Calculated properties

At the a mean-field microkinetic model on r²SCAN+rVV10//rev-vdW-DF2 (worse than guessing on published processes) level, the thermal ALD cycle RuCl4 / purge / CH3CH(CH3)OH / purge for Ru on Ru(0001) (doses: 10 Pa for 2 s then 100 Pa for 10 s, with 5 s purges) (remark: this model missed its lab check; the precursor may be bound too weakly, as this method favours another spin; unlimited, CVD-like growth from an endless supply of gas; the outcome rests on a by-product's vapour pressure, which is very unsure) shows a net Ru GPC at 400 °C of 2.3 atoms/nm².
At the a mean-field microkinetic model on rev-vdW-DF2 (worse than guessing on published processes) level, the Ru$_{3}$(CO)$_{12}$–purge–SiHCl$_{3}$–purge–H$_{2}$–purge sequence for thermal atomic layer deposition of RuSi on RuSi(110) (CsCl prototype, Ru/Si surface termination) (doses: 10 Pa for 2 s then 100 Pa for 10 s then 100 Pa for 10 s, with 5 s purges) (remark: this model missed its lab check; growth from the precursor alone may be false; the model has no sink for the precursor's carbon, so any that stays limits growth; unlimited, CVD-like growth from an endless supply of gas, off the film's composition, with solid C favoured) shows a net Ru GPC at 100 °C of 0.94 atoms/nm², a net Si GPC at 100 °C of 0.51 atoms/nm², a net Ru GPC at 200 °C of 460 atoms/nm², a net Si GPC at 200 °C of 3.3 atoms/nm², a net Ru GPC at 400 °C of 140000 atoms/nm² and a net Si GPC at 400 °C of 320 atoms/nm².